At the vdW-DF level, N1 Ti2 Zn1 in P63/mmc (+2.25% shear strain between [0001] and [11-20]) shows a density of states within about 0.2 eV of the Fermi level of 0.592 states/eV per atom, an energy relative to the unstrained cell of 1.911 meV/atom and a shear stress of 1.918 GPa.
At the DFT-LDA level, Cd1 In1 Li2 in F-43m (remark: without LO-TO splitting) shows a highest zone-center phonon of 331 cm-1.
According to mTASK, O7 Si2 Y2 in Fd-3m has a hole mass (harmonic mean over directions) of 1.558 m_e.
According to DFT (PBEsol), Bi2TeO6 in Cmce (at 9 GPa) has an electron effective mass of 0.47 m_e.
At the GFN1-xTB (tight binding) level, ordered W0.5Mo0.5S2 in P-6m2 (P-6m2 order with 0% unlike pairs) (remark: doubtful: it relaxed to a cell whose proportions differ from the given one's by over 8%) shows a volume of 17.3 Å³/atom.
At the rMS-RPBEl level, ordered SnS1.5Te0.5 in P3m1 (+3% uniaxial strain along [1-100], other dimensions held) shows a density of states within about 0.2 eV of the Fermi level of 0.235 states/eV per atom.
At the TM level, Y3PdCd2 in P-3m1 shows a density of states within about 0.2 eV of the Fermi level of 0.631 states/eV per atom.
According to rev-vdW-DF2, C6 Ge2 Nb3 Si5 in P3m1 has a formation energy of 0.07 eV/atom.
According to DFT (PBEsol), ordered TiTa0.5Nb0.5CuAl5 in I4/mmm has a lowest optical phonon at the zone centre (negative if imaginary) of 55.14 cm⁻¹.
At the DFT (PBEsol) level, HfPtAu7 in Imm2 shows a lowest optical phonon at the zone centre (negative if imaginary) of 63.73 cm⁻¹.
According to vdW-DF, Hf2 Li1 O6 Sc1 in R3 has a volume of 12.3 Å³/atom.
At the DFT (PBEsol) level, Mg1 Sc1 Sn6 in P4/mmm shows a formation energy of -0.22 eV/atom.